formula; symmetry; system; theory; remark; substitution energy E_sub [eV]
B1 CdSe; -; S_Se, 1 out of 27; r2SCAN+D3(BJ); -; -0.22
MoP2; Cmc21; Cd substituting for Mo, 1 in 12; r2SCAN+SOC; doubtful: it includes the strain energy of another functional's geometry; 4.28
Cd2HgSe2Te; Cm; As_Se (site 3 of 4), 1 out of 12; PBEsol; -; 1.63
Ti2WNb2C5; R3m; Sn substituting for Nb (site 2 of 2), 1 in 8; HSE06; -; 6.15
BaCaZnS3; Cmcm; Ga substituting for Zn, 1 in 6; PET-OMat-S (machine-learned potential); -; 0.71
Mg2ZrRh; F-43m; In substituting for Mg (next to 4 Mg and 4 Zr), 1 in 16; MACE-MPA-0 (machine-learned potential); -; -0.27
Ba5Ga5Sn; P-6m2; Pb_Ga (3-fold site), 1 out of 20; SevenNet-0 (machine-learned potential); -; -0.05
Sn2SiGe3; Pmm2; Bi_Ge (next to 2 Ge and 2 Si), 1 out of 12; MACE-MPA-0 (machine-learned potential); -; 0.67
BiSbAs2; Pm; Si_As (next to 2 Bi and 4 Sb), 1 out of 16; r2SCAN+SOC; doubtful: it includes the strain energy of another functional's geometry; 0.83
Ca8Bi5S; I-4; Pb_Bi (site 1 of 2), 1 out of 10; LAK; doubtful: it includes the strain energy of another functional's geometry; 0.97
Cd2Si2PAs3; C2; Se substituting for P, 1 in 4; r²SCAN; -; 0.77
NiRh2O4; I4_1/amd; N_O, 1 out of 16; PBEsol; -; 1.92
La4PtSeS2; P2/m; N_S (site 1 of 2), 1 out of 8; r2SCAN+SOC; doubtful: it includes the strain energy of another functional's geometry; 2.38
CaLa2Si2; P4/mbm; Ga_Si, 1 out of 12; SG4; -; 0.63
BaMg8Al4; I4/mmm; Au substituting for Mg (10-fold site), 1 in 32; r²SCAN; doubtful; -1.19
Hf3Au2Al; Fd-3m; Ag_Au, 1 out of 8; HSE06; doubtful: it includes the strain energy of another functional's geometry; 1.06